Calculated properties

| formula | space group | case | theory | remark | result | observed |
|---|---|---|---|---|---|---|
| Pt3Si | C2/m | (110) surface, 13.6 Å film | HISS | - | density of states within about 0.2 eV of the Fermi level 0.335 states/eV per atom | - |
| orthorhombic AlCo2Ti | Imm2, No. 44 | (100) facet, 7.7 Å slab | PBEsol | - | mean distance to the nearest neighbour 2.400 Å; distance between the film's outermost nuclei 6.443 Å; shortest distance between two atoms 2.352 Å | - |
| monoclinic Al5Ni2Co2Ru | Cm, No. 8 | (11-20) facet, 6.1 Å slab | HISS | - | net magnetic moment 0.29 μB per atom | - |
| orthorhombic Co2PdPt3Si6 | Pmm2, No. 25 | - | PBEsol | - | density of states within about 0.4 eV of the Fermi level 0.304 states/eV per atom; shear modulus (Hill average) 79.47 GPa; Young's modulus (Hill average) 210.7 GPa; highest zone-centre vibration of the computed cell 414.5 cm⁻¹; Poisson's ratio (Hill average) 0.325; longitudinal speed of sound in a polycrystal 5.464 km/s | - |
| tetragonal CuNi2Mn | I4/mmm, No. 139 | (100) facet, 3.6 Å slab | HSE06 | - | density of states within about 0.2 eV of the Fermi level 0.236 states/eV per atom; spin polarisation near the Fermi level -1.78 %; largest spin moment on one atom 4.274 μB | - |
| tetragonal ScSmSi | I4/mmm, No. 139 | - | PBEsol | - | formation energy -0.59 eV per atom | - |
| hexagonal PdSrP | P-6m2, No. 187 | - | SevenNet-0 (machine-learned potential) | - | volume 22.3 Å³ per atom | - |
| tetragonal Pd2La3Si2N3 | I4/mmm, No. 139 | Si-site Ga, 1/10 substitution | r²SCAN+SOC | - | substitution energy 0.79 eV | - |
| Co | P6/mmm | (10-10) surface, 11.2 Å film | HSE06 | - | work function 4.41 eV | Co (P63/mmc): work function = 4.97 eV (photoelectric) |
| monoclinic Sn3TaS2Se6 | P2/m, No. 10 | two-dimensional structure, 2-layer | HSE12s | doubtful | work function 5.47 eV | - |
| triclinic Au2GeBi2 | P-1, No. 2 | (110) facet, 7.7 Å slab | PBEsol | - | mean distance to the nearest neighbour 2.716 Å; distance between the film's outermost nuclei 6.498 Å; shortest distance between two atoms 2.568 Å | - |
| rhombohedral Cu2NiIrSc4 | R-3m, No. 166 | neutral Sc-on-Cu antisite defect, supercell of 32 atoms | HSE06 | - | density of states within about 0.4 eV of the Fermi level 0.532 states/eV per atom | - |
| trigonal Sn4ZrS4Se6 | P3m1, No. 156 | Se-site P (site 4 of 6), 1/18 substitution | LDA | doubtful: the moment doesn't fit the electron count, so bands are partly filled on this k-mesh | net spin moment of the cell 0.760 μB; largest spin moment on one atom 0.097 μB | - |
| hexagonal Rh6LaSi3Sb | P-6m2, No. 187 | Si-site Pb, 1/9 substitution | r²SCAN-L | doubtful: it includes the strain energy of another functional's geometry | substitution energy 1.79 eV | - |
| rhombohedral AlGa2Ni4Y | R-3m, No. 166 | - | r²SCAN | - | bulk modulus 129 GPa | - |
| orthorhombic Ti2CaO4 | Cmcm, No. 63 | Ti-site Cd, 1/12 substitution | PBEsol | - | density of states within about 0.4 eV of the Fermi level 0.406 states/eV per atom | - |